Computed values

crystal & case & functional & remark & calculated HOMO–LUMO gap of the doped supercell over the sampled k-points [eV] \\
\hline
N-substituted Si3Ge (P-4m2, 1.04% of Si atoms replaced, dopant density 3.8×10²⁰ cm⁻³) & ordered alloy, neutral dopants repeated periodically, site with 4 Si neighbors, r2SCAN lattice constants of the undoped host, site symmetry m (C_s), SOC neglected & TASK on r2SCAN geometries & not checked against measurements; another form is close in energy, and other methods may prefer it; other states lie between the host-like edges & 0.659 \\
rhenium-doped 2H-MoTe2 (P63/mmc) at a doping concentration of 1.6×10²¹ cm⁻³ (12.5% of Mo sites) & bulk vdW solid, neutral dopant array, undoped-host lattice parameters from r2SCAN+rVV10, site point group mm2, SOC off & HSE06 on r2SCAN+rVV10 geometries & not checked against measurements; another form is close in energy, and other methods may prefer it & 0.568 \\
SiGe (F-43m) with O on 3.12% of the Ge sites (7.3×10²⁰ cm⁻³) & ordered alloy, periodic array of neutral dopants, at the undoped r2SCAN lattice, site symmetry mm2, no spin-orbit coupling & LAK on r2SCAN geometries & not checked against measurements; other states lie between the host-like edges & 0.296 \\
Zn2SnO4 (P4122) containing 7.7×10²⁰ cm⁻³ substitutional Si on Sn sites (6.25% site fraction) & non-SOC calculation, ordered array of neutral impurities, host at its undoped r2SCAN lattice constants & LAK on r2SCAN geometries & not checked against measurements; other states lie between the host-like edges & 2.179 \\
chlorine-doped 2H-WS2 (P63/mmc) at a doping level of 5.7×10²⁰ atoms/cm³ (1.56% S-site substitution) & bulk, supercell with neutral dopants, fixed undoped r2SCAN+rVV10 lattice, Wyckoff site symmetry m, spin-orbit coupling omitted & LAK on r2SCAN+rVV10 geometries & not checked against measurements; another form is close in energy, and other methods may prefer it; other states lie between the host-like edges & 0.496 \\